DFT results

Formula  Space group  Functional  Remark  ΔE vs. 1T structure [meV/atom]
2H-CrSe$_2$  -  r²SCAN+rVV10  -  217.9
HfS$_2$  P6$_3$/mmc  r²SCAN+SOC  doubtful: it includes the strain energy of another functional's geometry  243.5
PtS$_2$  P6$_3$/mmc  MACE-MPA-0 (machine-learned potential)  doubtful: it includes the strain energy of another functional's geometry  497.9
MgCl$_2$  Cmcm  PET-MAD-S 1.6+D3(BJ) (machine-learned potential)  -  236.9
HfSe$_2$  P6$_3$/mmc  r²SCAN+rVV10  -  203.7
4H-SnS$_2$  P6$_3$mc  DFT (LDA)  -  0.390
ZrTe2  Pa-3  LDA (VWN)  doubtful: it includes the strain energy of another functional's geometry  305.5
NbTe2  Pa-3  DFT-PBE  doubtful: it includes the strain energy of another functional's geometry  342.5